Computed values

According to PBEsol, Sr2CuZnO4 (P4/mmm) (+2% biaxial strain in the (001) plane) (remark: without LO-TO splitting) has a highest Γ-point phonon frequency of 748 cm^-1.

According to r²SCAN+rVV10, ordered In₀.₅Al₀.₅Te (#8) (remark: without LO-TO splitting) has a highest Γ-point phonon frequency of 352 cm^-1.

At the r2SCAN level, NSc₂ (#186) (under biaxial strain of +3.6% in the (112̄0) plane, other dimensions fixed) (remark: without LO-TO splitting) shows a highest Γ-point phonon frequency of 439 cm^-1.

At the r2SCAN level, O₆Ra₂WZn (#225) (remark: without LO-TO splitting) shows a highest Γ-point phonon frequency of 779 cm^-1.